DFT results

compound & symmetry & theory & remark & result \\
\hline
triclinic AsFS$_{5}$ & No. 1 & r2SCAN & signs depend on the cell's orientation & SHG coefficient d$_{32}$ -12.6 pm/V; SHG coefficient d$_{13}$ 12.2 pm/V; SHG coefficient d$_{31}$ 10.3 pm/V; SHG coefficient d$_{22}$ -8.41 pm/V; SHG coefficient d$_{14}$ 3.56 pm/V; SHG coefficient d$_{11}$ 3.05 pm/V \\
orthorhombic Se$_{4}$SnZr & No. 44 & r2SCAN & signs depend on the cell's orientation & SHG coefficient d$_{32}$ -90.7 pm/V; SHG coefficient d$_{31}$ -20.3 pm/V; SHG coefficient d$_{33}$ 16.2 pm/V \\
orthorhombic Mg$_{2}$O$_{7}$SrTi$_{2}$ & No. 44 & r2SCAN & signs depend on the cell's orientation & SHG coefficient d$_{33}$ -8.82 pm/V; SHG coefficient d$_{31}$ -8.81 pm/V; SHG coefficient d$_{32}$ -5.73 pm/V \\
orthorhombic La$_{4}$O$_{4}$Se$_{3}$ & No. 38 & r2SCAN & signs depend on the cell's orientation & SHG coefficient d$_{31}$ -47.4 pm/V; SHG coefficient d$_{33}$ -2.32 pm/V; SHG coefficient d$_{32}$ 0.47 pm/V \\
KTbGeS4 & P21 & r2SCAN & signs depend on the cell's orientation & SHG coefficient d$_{22}$ 9.95 pm/V; SHG coefficient d$_{23}$ -2.50 pm/V; SHG coefficient d$_{16}$ -2.01 pm/V; SHG coefficient d$_{14}$ 0.45 pm/V \\
tetragonal AgAlSnTe$_{4}$ & No. 82 & r2SCAN & signs depend on the cell's orientation & SHG coefficient d$_{14}$ 150 pm/V; SHG coefficient d$_{31}$ -37.2 pm/V \\
monoclinic Bi$_{6}$O$_{16}$S$_{2}$Zn & No. 5 & r2SCAN & signs depend on the cell's orientation & SHG coefficient d$_{23}$ -1.17 pm/V; SHG coefficient d$_{22}$ -0.99 pm/V; SHG coefficient d$_{16}$ 0.86 pm/V; SHG coefficient d$_{14}$ 0.28 pm/V \\
triclinic Sb$_{2}$Se$_{5}$Sn & No. 1 & r2SCAN & signs depend on the cell's orientation & SHG coefficient d$_{31}$ -9.28 pm/V; SHG coefficient d$_{22}$ 4.35 pm/V; SHG coefficient d$_{14}$ -3.07 pm/V; SHG coefficient d$_{12}$ 0.64 pm/V \\